DFT results

1. Sn (Pm-3m): MS2 N(E) within ~0.4 eV of EF 0.545 states/eV per atom
2. Ta3NbV2N6 (P321), under biaxial strain of +0.8% in the (0001) plane: DFT-PBE (remark: doubtful) N(E) within ~0.4 eV of EF 0.222 states/eV per atom
3. LiMn3Fe2O8 (R3m), under 3 GPa: DFT-PBEsol N(E) within ~0.4 eV of EF 0.516 states/eV per atom, spin polarisation of the electronic states near the Fermi level -95.16 %, maximum spin magnetic moment on a single atom 3.395 Bohr magnetons
4. RuIrCo (P3m1): DFT-PBE N(E) within ~0.4 eV of EF 1.190 states/eV per atom, maximum spin magnetic moment on a single atom 1.367 Bohr magnetons
5. WMo3N4 (P63mc), at 2.5 GPa: DFT-r2SCAN N(E) within ~0.4 eV of EF 0.367 states/eV per atom
6. Ir11Ni (P-6m2), at 2 GPa: optB88-vdW N(E) within ~0.4 eV of EF 1.296 states/eV per atom
7. TiMoSe2Te2 (Pm): PBE+D3(BJ) N(E) within ~0.4 eV of EF 0.638 states/eV per atom
8. Hf3P4 (I-43d): DFT-r2SCAN N(E) within ~0.4 eV of EF 0.136 states/eV per atom
9. TaWMo2Se8 (Cm), +2.25% [001] uniaxial strain: DFT-PBE (remark: doubtful) N(E) within ~0.4 eV of EF 0.263 states/eV per atom
10. Si7C (C2/m): WC N(E) within ~0.4 eV of EF 0.089 states/eV per atom
11. TaVCN (P-6), cell parameters taken from TaNbCN: vdW-DF2 N(E) within ~0.4 eV of EF 0.459 states/eV per atom
12. rock-salt indium mononitride: DFT-PBEsol (remark: doubtful) N(E) within ~0.4 eV of EF 0.029 states/eV per atom
13. Cr3Se4 (C2/m), spin polarization neglected: revTPSS N(E) within ~0.4 eV of EF 0.907 states/eV per atom, E − E(FM start) 502.8 meV per Cr atom
14. MoSnS3Se (P3m1): vdW-DF-C09 N(E) within ~0.4 eV of EF 0.186 states/eV per atom
15. Hf2Ta3Nb2C7 (I4mm): DFT-PBE N(E) within ~0.4 eV of EF 0.290 states/eV per atom
16. PdMn (P4/mmm): DFT-PBEsol N(E) within ~0.4 eV of EF 0.531 states/eV per atom, maximum spin magnetic moment on a single atom 3.637 Bohr magnetons [observed: PdMn (CuAuI type, P4/mmm): ordered moment = 4.4 μB (for Mn, 298 K, neutron diffraction)]